Simulation summary

When Sr<sub>4</sub>CdCuP<sub>2</sub>As<sub>2</sub> (Pm, No. 6) is calculated with DFT (LDA), the volume per atom is 26.1 A^3/atom.